Calculated properties

MPB, on r2SCAN+rVV10 with the gap of HSE06 run on ordered GaTe0.75S0.25 (space group P63mc, No. 186) finished: smallest centre-to-centre separation of a waveguide pair at λ = 1550 nm = 1218 nm
DFT (r2SCAN) run on SiTi2(101) slab (space group I4/mcm, No. 140) finished: E_surf = 2.26 J/m2
hybrid DFT (HSE06) run on IInS (space group I41/a, No. 88) finished: total magnetic moment per atom = 0.00 μB/atom
DFT (r2SCAN) run on Pd5Se2(111) slab (space group C2/c, No. 15) finished: work function = 4.93 eV
DFT (r2SCAN) run on BaCuS3Sm (space group Cmcm, No. 63) finished: high-frequency dielectric constant ε∞ (r2SCAN) = 6.10
Boltzmann equation in the hybrid HSE06 run on As2CaNiO7 (space group P-1, No. 2), temperature: 300 finished: mean relative phonon linewidth at 300 K (HSE06) = 5.2 %, coherence (tunnelling) conductivity normalised to total κL at 300 K (HSE06 + BTE) = 32.00 %
phonons at Γ and the response to a field (r2SCAN+rVV10) run on Cd2Te3Zn (space group Cc, No. 9) finished: static dielectric constant εs (AMSET input) = 10.5, effective polar phonon frequency in energy units = 22 meV
DFT (r2SCAN) run on Zn5Se4S (space group I-4), temperature: 900, carriers: holes, doping: 19 finished: AMSET peak σS² along the most favorable axis divided by σS² along the least favorable axis at equal p-type doping and 900 K = 1.1, p-type zT_max at 900 K for an assumed κ_lat = 0.75, hole deformation potential Ξh = 1.9 eV, ion-clamped dielectric constant passed to AMSET = 6.2, static dielectric constant εs (AMSET input) = 9.3, effective polar phonon frequency in energy units = 33 meV
Meep, on r2SCAN run on CInTi2 (space group P63/mmc, No. 194), gap: HSE06, wavelength: 365, period: 50, width: 15, height: 150 finished: wire-grid polarizer extinction ratio at 365 nm = 25.8 dB, 365 nm transmittance as a wire-grid polarizer = 80 %
DFT (r2SCAN) run on CdHPd3 (space group Pm-3m, No. 221) finished: bulk modulus K = 156 GPa
DFT (r2SCAN) run on AlHf2Nb (space group P4/mmm, No. 123) finished: elastic shear modulus = 47 GPa, tensile modulus = 124 GPa
DFT (r2SCAN) run on AgAlSiTe4(211) slab (space group I-4, No. 82) finished: E_surf = 0.44 J/m2
r2SCAN, Reuss's bound at 300 K run on half-Heusler NiSbTi finished: r2SCAN Reuss-averaged bulk modulus at 300 K = 123.5 GPa
G₀W₀@r2SCAN (with r2SCAN's spin-orbit coupling added) run on Ba2Ca2SSb2 (space group I4/mmm, No. 139) finished: theoretical minimum direct band gap (G0W0+SOC) = 1.31 eV, theoretical ΔEg (direct minus fundamental, SOC-corrected G0W0) = 0.00 eV
DFT (r2SCAN) run on Al2GeN4Zn (space group Pmn21, No. 31), temperature: 300 finished: r2SCAN-BTE phonon thermal conductivity at 300 K, maximised over all directions = 76.96 W/m·K, isotope-pure κph at T = 300 K, averaged over directions (BTE, r2SCAN) = 77.89 W/m·K, four-phonon contribution to the total scattering rate of heat-carrying phonons at 300 K (BTE, r2SCAN) = 2.9 %, κ-weighted median phonon MFP (r2SCAN, BTE, 300 K) = 613.8 nm, r2SCAN-BTE κl ∥ a at 300 K = 76.96 W/m·K, lattice thermal conductivity along the b axis at 300 K (BTE, r2SCAN) = 65.64 W/m·K
r2SCAN+rVV10 run on TiTaMo (space group I4mm) finished: mean atomic volume = 16.6 Å^3/atom
r2SCAN with independent particles and HSE06's gap, at long wavelengths run on InO8RbW2 (space group P-3m1, No. 164) finished: static birefringence Δn (IPA) = 0.036, long-wavelength refractive index (IPA) = 1.71
perturbation theory (r2SCAN) run on AgKTe3Zr (space group P21/m, No. 11) finished: ion-clamped dielectric constant passed to AMSET = 9.8
r2SCAN with independent particles and HSE06's gap run on ordered In0.75Al0.25P (space group I-42m, No. 121), gap: HSE06, wavelength: 589, thickness: 500 finished: polarization-dependent absorption edge shift = 0.06 eV, α(589 nm) = 0.00 per μm, theoretical maximum solar cell efficiency for a film 500 nm thick = 17.7 %, high-frequency dielectric constant ε∞ in the independent-particle approximation = 8.44
the Bethe-Salpeter equation (on r2SCAN's bands) run on NaNbO2 (space group P63/mmc, No. 194) finished: lowest singlet exciton binding energy from the Bethe–Salpeter equation = 0.212 eV, singlet–triplet exchange splitting of the lowest exciton = 80.4 meV, lowest bright exciton oscillator strength for optimally polarised light = 3.5 per nm³, total oscillator strength of the lowest bright exciton = 2.31 per nm³, E(first non-dark singlet) − E(S1) = 0.000 meV, energy offset ΔE of the lowest optically bright exciton from the lowest singlet state = 0.000 meV
DFT (r2SCAN) run on S2Y3Zn (space group Cmcm, No. 63) finished: heat of formation = -1.64 eV per atom
DFT (r2SCAN) run on Cs2Hf2O5(001) slab (space group C2/m, No. 12) finished: E_surf = 0.32 J/m2
DFT (r2SCAN) run on BaCdO2 (space group Pnma, No. 62) finished: r2SCAN-BTE κl ∥ a at 300 K = 3.48 W/m·K, lattice thermal conductivity along the b axis at 300 K (BTE, r2SCAN) = 4.01 W/m·K, κL,c(300 K) from DFT (r2SCAN) + phonon BTE = 3.48 W/m·K, κ-weighted median phonon MFP (r2SCAN, BTE, 300 K) = 22.2 nm, isotope-pure κph at T = 300 K, averaged over directions (BTE, r2SCAN) = 3.68 W/m·K, four-phonon contribution to the total scattering rate of heat-carrying phonons at 300 K (BTE, r2SCAN) = 6.6 %
DFT (r2SCAN) run on AsBBa3O3(0001) slab (space group P63/mmc, No. 194) (remark: may be polar) finished: E_surf = 0.67 J/m2
hybrid DFT (HSE06) run on Ga3S21Sc2Y9 (space group R3, No. 146) finished: total magnetic moment per atom = 0.00 μB/atom
hybrid DFT (HSE06) run on Zn3BeS4 (space group R3m) finished: theoretical energy gap = 3.83 eV
r2SCAN, harmonic run on CeGaNi (space group P-62m, No. 189) finished: highest phonon frequency calculated with r2SCAN = 236 1/cm, lowest r2SCAN vibrational frequency among modes that double the unit cell (negative for an imaginary mode) = 59 1/cm, ratio of upper to lower edge energy of the lowest-energy phonon gap with the r2SCAN meta-GGA (taken as 1 if gapless) = 1.14, 1D u_rms(Ni) at 0 K (r2SCAN) = 0.04819 Å, mean vibration frequency of nickel atoms with the r²SCAN meta-GGA = 134 1/cm, Ni-sublattice mean force constant at the r2SCAN level = 67 N/m
DFT (r2SCAN) run on HfN4Zr4 (space group I4/m, No. 87) finished: elastic shear modulus = 123 GPa, tensile modulus = 311 GPa
DFT (r2SCAN) run on Fe13Ga3 (space group Amm2, No. 38) finished: middle principal plasma frequency normalised by the highest = 0.96, flat-surface absorptance averaged over the solar spectrum = 37 %, visible light transmission (VLT) at 10 nm film thickness = 28 %, plasmonic FOM (−Re ε/Im ε) at 633 nm = 0.23, R at 633 nm = 56 %, 633 nm reflectivity contrast between light polarizations = 3 points
DFT (r2SCAN) run on Al6Fe6Hf (space group Immm, No. 71) finished: ρ_calc = 6.35 g/cm^3, E_hull (compound itself excluded from the hull) = -15 meV atom⁻¹, E_coh = 4.63 eV per atom, D(EF) = 0.41 per eV per atom
r2SCAN+rVV10 run on Sn2Te3 (space group C2/m, No. 12) finished: elastic shear modulus = 7.5 GPa, tensile modulus = 19.2 GPa
hybrid DFT (HSE06) run on Cu2ZnSiTe2Se2 (space group C2) (remark: with a line 100% as strong at 398 cm⁻¹) finished: position of the strongest IR peak (HSE06) = 364 1/cm